Compound & Space group & Case & Method & Remark & Result \\
\hline
the reaction WO2(C2H5)Cl* → WO2Cl* + C2H5* on W(110) & - & - & RPBE//rev-vdW-DF2 & this method puts whole depositions too far uphill & surface reaction energy ΔE, each adsorbate in its own cell -0.19 eV \\
hafnium oxide & No. 29 & C-F pair (C(O)–F(O)), charge 0, spin 1/2, on the O site with 3 Hf at a mean 2.10 Å and the O site with 4 Hf at a mean 2.18 Å, about C1 symmetry, nucleus: O with 3 Hf at 2.07 to 2.12 Å, 4.27 Å from the atom with the most spin & r2SCAN on HSE06 geometries & this charge is never the stable one; the electron may be partly the host's own & ¹⁷O quadrupole coupling constant 1.73 MHz; ∫(ρ↑ − ρ↓) dV over the atom's Voronoi cell 0.020 electrons \\